Simulation summary

According to transition-state theory on optB88-vdW//r2SCAN+rVV10, the reaction MoOCl4 → MoOCl3* + Cl* at a full inhibitor layer of bis(dimethylamino)dimethylsilane (bound by SiMe2(NMe2)2 → SiC4H12N* + C2H6N*; 1.1 per nm²) on TiN(100) (clean surface) (1.78 nm² supercell, gas pressure 10 Pa) (remark: not checked against measurements; the product can fall back, so it assumes a further step that takes 1 s; with estimated vibrations) has a log10 of the site-normalized net reaction rate in s⁻¹ at 250 °C, with competing channels neglected of -7.7, a log10 of the site-normalized net reaction rate in s⁻¹ at 400 °C, with competing channels neglected of -5.9 and a log10 of the site-normalized net reaction rate in s⁻¹ at 550 °C, with competing channels neglected of -4.7. According to r2SCAN+rVV10, the reaction RuO4 → RuO3* + O* at a full inhibitor layer of acetylacetone (enol) (bound by Hacac → C5H7O2* + ½ H2; 2.5 per nm²) on bare Ru(0001) (1.57 nm² cell) (remark: the inhibitors move aside, over an unknown barrier) has a Bader charge on the reacting O atom in the transition state of -0.96 e. According to r2SCAN, an In atom (bonded to 6 O; 3.54 Å from the defect) at an O vacancy holding one H (charge +1; as H on metal; the missing O was bonded to 1 In and 2 Ga; nearest metals Ga at 1.9 Å, Ga at 1.9 Å, In at 2.7 Å, Zn at 3.4 Å and In at 3.5 Å) in In-Ga-Zn oxide (amorphous, 1:3:2 metal atomic ratio) (remark: not checked against measurements; a learned potential made the glass; without the cell's charged background, about 0.2 eV higher per unit of positive charge; with the core hole its sign may differ) has an initial-state contribution to the In 1s binding energy shift from the average over In atoms in the defect-free film of 0.02 eV and an initial-state In 1s core-level binding energy shift relative to the same atom in the defect-free structure of 0.08 eV. According to CCSD(T)//ωB97X-D3(BJ), the gas-phase dissociative electron attachment e⁻ + CH2Br2 → CHBr2 + H⁻ (remark: not checked against measurements) has a 0 K thermochemical threshold energy of 3.40 eV. At the ωB97X-D3(BJ) level, gaseous GeMe3(dmae) (name: (2-dimethylaminoethoxy)trimethylgermane) shows a Ge–C interatomic distance (central atom to ligand) of 1.946 angstrom, a Ge–O distance of 1.797 angstrom, a Ge–N distance of 3.374 angstrom, a narrowest C–Ge–C angle of 110 deg, a widest C–Ge–C angle of 113 deg and a smallest C–Ge–N valence angle of 74 deg. According to r2SCAN-D4//ωB97X-D3(BJ), dissociative ionization of gas-phase SbO2 by electron impact to give SbO⁺ + O + 2e⁻ (remark: not checked against measurements) has a 0 K thermochemical threshold energy of 11.48 eV. According to HSE06, H_i in a-In-Zn-O (In:Zn = 1:3) (mean over 14 sites with 2 Zn around the site, Fermi level at the conduction band minimum, against ½H2) (remark: a learned potential made the glass; not checked against measurements; some of its traps are shallow in r2SCAN, and may ionise in a larger cell) has a DFE in charge state -1 (hydride only in charge state -1) of 1.40 eV. According to ωB97M-V//ωB97X-D3(BJ), gaseous COS (name: carbonyl sulfide) (remark: the ion is at best metastable) has a C-centred 2p character of the orbital holding the additional electron in the structurally relaxed anion of 29 %, a S-centred 3p character of the orbital holding the additional electron in the structurally relaxed anion of 26 %, an O-centred 2p character of the orbital holding the additional electron in the structurally relaxed anion of 20 %, a C-centred 2s character of the orbital holding the additional electron in the structurally relaxed anion of 13 %, a fraction of the excess-electron orbital not spanned by the occupied free-atom shells at the anion equilibrium geometry of 12 % and a r_rms of the extra electron's orbital in the relaxed anion of 1.8 angstrom. According to HSE06 ΔSCF on r2SCAN geometries, a Zn atom (neighbours O at 1.93, 1.95, 1.95 and 2.05 Å; nearest metal Zn at 2.78 Å) in In-Ga-Zn oxide (amorphous, 2:1:2 metal atomic ratio) (defect-free, melt-quenched sample 4) (remark: not checked against measurements; a learned potential made the glass) has an EB(Zn 2p) − ⟨EB(Zn 2p, defect-free film)⟩ of 0.09 eV. According to LAK on r2SCAN geometries, an O atom (bonded to 1 In, 1 Ga and 1 Zn; 3.90 Å from the defect) at an O vacancy (charge 0; the missing O was bonded to 1 In and 2 Zn; nearest metals Zn at 1.7 Å, Zn at 1.7 Å, In at 2.5 Å, Ga at 3.6 Å and Zn at 3.6 Å) in a-InGaZnO4 obtained at a quenching rate of 270 K ps⁻¹ (remark: such values missed their lab check; a learned potential made the glass) has a ¹⁷O quadrupole coupling constant (C_Q) of 3.02 MHz. At the HSE06-D3(BJ)//r2SCAN+rVV10 level, the etch step (*O)3Si(CH3) + HF(g) + NH3(g) → (*O)2SiF(CH3) + *OH + NH3(g) (HF breaking the Si-O back bond, with NH3 as the proton's relay) on amorphous SiO2 with 4.1 Si-CH3 per nm² (at the Si that starts bonded to O at 1.61, O at 1.64, O at 1.66 and C at 1.84 Å, whose 1.66 Å bond breaks, 1.45 nm² cell) (remark: r2SCAN+rVV10 missed its lab check on barriers; a better way to the gas may need less; may include the release of crowding strain; one patch of a glass that a learned potential made; one site of one small amorphous model) shows an overall Ea (max. rise from any state to a later one, incl. desorption) of 0.77 eV. According to RPBE//r2SCAN+rVV10, the reaction SiMe2(nBu)(NMe2) → SiMe2(nBu)* + NMe2* (SiMe2(nBu)(NMe2) = butyl(dimethylamino)dimethylsilane) on clean Mo(110) surface (1.12 nm² of surface per supercell) (remark: r2SCAN+rVV10 missed its lab check on barriers; crowded by its periodic images) has an Ea from the adsorbed state of 0.88 eV and a transition-state energy relative to the separated reactants of 1.61 eV. At the transition-state theory on r2SCAN+rVV10 level, the reaction O-[C3H9Si]* + HfCl4 → O-HfCl3* + [C3H9Si]Cl at a full inhibitor layer of (dimethylamino)trimethylsilane (bound by SiMe3(NMe2) + H* → SiC3H9* + C2H7N; 3.0 per nm²), less one molecule per cell, on hydroxylated m-ZrO2(-111), bridging OH coverage 4.5 nm⁻² (1.33 nm² supercell, gas pressure 10 Pa) (remark: not checked against measurements; with estimated vibrations) shows a log10 of the attempt frequency for reaction from the adsorbed state in s⁻¹ at 250 °C of 13.1 and a log10(k/s⁻¹) from the adsorbed state at 250 °C of -0.1. According to r2SCAN-D4//ωB97X-D3(BJ), the protolytic elimination of HCl from PtCl2(CO)2 + HI to form PtClI(CO)2 in the gas phase (remark: the same calculation in ωB97M-V missed its lab check on transition metals' reaction enthalpies) has a ΔHr(T = 298 K) of -33.3 kJ mol⁻¹. At the PBEsol (partly with r2SCAN force constants) + T-matrix and Boltzmann transport level, C_N in beta-silicon nitride (1 × 10²⁰ cm⁻³ uncharged defects at 2c N sites (on the C3 axis), each with 1 unpaired electron) (remark: the same calculation in r2SCAN missed its lab check; leaves out scattering by the defect's spin or reorientation; this method makes the pure crystal's conductivity far too high) shows a mean rate of pure mass-difference scattering of phonons by defects at 2 THz of 0.00077 ns⁻¹, a mean rate of pure mass-difference scattering of phonons by defects at 3 THz of 0.0047 ns⁻¹, a mean rate of pure mass-difference scattering of phonons by defects at 4 THz of 0.0097 ns⁻¹, a mean rate of pure mass-difference scattering of phonons by defects at 6 THz of 0.071 ns⁻¹, a mean rate of pure mass-difference scattering of phonons by defects at 8 THz of 0.39 ns⁻¹ and a mean rate of pure mass-difference scattering of phonons by defects at 12 THz of 3.9 ns⁻¹. According to r2SCAN+rVV10, a Si dangling bond backed by two Si and one Ge near the SiO2/Si0.5Ge0.5(001) interface, with the Si0.5Ge0.5 strained to Si (0.8 Å into the Si0.5Ge0.5 from interface 2, total charge 0, reaction: Si• + HF → Si-F + H) (remark: one path at one site in one model; the released atom ends up bonded, not free; not checked against measurements) has a barrier for the forward reaction of 1.22 eV, a back-reaction barrier, Eb,rev of 2.08 eV and an energy difference between final and initial states, E_f − Ei of -0.86 eV. At the ωB97X-D3(BJ) level, gaseous Ir(NMe2)3⁻ (doublet, anion of: tris(dimethylamido)iridium) shows a center-to-ligand d_min(Ir–N) of 1.946 angstrom, a maximum centre-to-ligand Ir–N distance of 1.961 angstrom, a narrowest N–Ir–N angle of 95 deg and a widest N–Ir–N angle of 133 deg. According to HSE06 on r2SCAN geometries, an O atom (bonded to 2 In, 1 Ga and 1 Zn at 1.85 to 2.23 Å) in In-Ga-Zn oxide (amorphous, 5:1:3 metal atomic ratio) (defect-free, melt-quenched sample 1) (remark: such values missed their lab check; a learned potential made the glass) has a ¹⁷O quadrupole coupling constant (C_Q) of 3.09 MHz. At the PBEsol level, wurtzite AlN alloyed with In at 16.7% of the cation sites ((0001) monodomain film, in-plane biaxial strain -3%, a single quasi-random Al40In8N48 configuration) (remark: not checked against measurements) shows a C11 of 386 GPa, a C12 of 169 GPa, a C13 of 112 GPa, a C33 of 412 GPa and a C44 of 84 GPa. According to LDA, wurtzite AlN with Be on 4.17% of the cation sites and Ge on 4.17% of the cation sites (stress-free, one quasi-random Al44Be2Ge2N48 cell) (remark: not checked against measurements) has a unit-cell dimension a of 3.079 angstrom and a c lattice parameter of 4.933 angstrom. At the r2SCAN level, an O atom (bonded to 2 In and 1 Ga; 2.87 Å from the defect) at interstitial H (charge -1; as H on metal; nearest metals Ga at 1.8 Å, In at 2.0 Å, In at 2.7 Å, In at 3.1 Å and In at 3.4 Å) in amorphous In-Ga oxide (In:Ga = 1:1) (remark: such values missed their lab check; a learned potential made the glass; usually not the lowest form at this charge; includes a lasting rearrangement of the glass; the sign means little, as η is near 1) shows a ¹⁷O quadrupole coupling constant (C_Q) of -3.36 MHz and an EFG asymmetry parameter η of 0.93. According to harmonic transition-state theory on RPBE//rev-vdW-DF2, CO2* → CO* + O* on Rh(111) with 9.9 × 10¹⁴ O atoms/cm² present beforehand (slab area 1.01 × 10⁻¹⁴ cm² per cell) (remark: the layer rearranges into a higher form than its reference, and a lower one may exist; the search may have missed a lower arrangement of the layer) has a log10(k_rev/s⁻¹) at 300 °C, per site at unit coverages of 5.0 and a base-10 logarithm of the reaction probability per incident gas molecule at 300 °C, if not blocked by the layer of -29.3. At the HSE06-D3(BJ)//r2SCAN+rVV10 level, the etch step (*Ge)2(*GeH)Ge(SH) + HF(g) + HF(g) → (*Ge)2(*GeH)GeF + HF(g) + H2S(g) (HF replacing SH, with a second HF as the proton's relay) on one-SH-one-H-per-dimer Ge(100)-(2×1) with all SH on the same side of the row (at a site where one Ge atom starts bonded to S at 2.26, Ge at 2.45, Ge at 2.46, Ge at 2.50 Å, 1.28 nm² cell) (remark: r2SCAN+rVV10 missed its lab check on barriers) shows an intrinsic activation energy (relative to the adsorbed reactant) of 0.94 eV, a transition-state energy relative to the separated reactants of 0.14 eV, a barrier for the reverse step, starting from the adsorbed products of 0.57 eV and an overall activation barrier including product desorption (maximum energy increase from any state to a subsequent one) of 1.14 eV. At the r2SCAN + Landauer transport level, the C54 TiSi2(001) / about 5 Å of melt-quenched TaN / C54 TiSi2(001) junction (mean of 3 small samples, listed from the bottom up, close-packed rows parallel, with a the shortest axis and c the longest) (remark: this method missed its lab check on sharp joins of pure metals; a learned potential made the glass; the film is partly ordered; the film has reacted with the leads) shows an areal resistance of 4.01 fΩ m².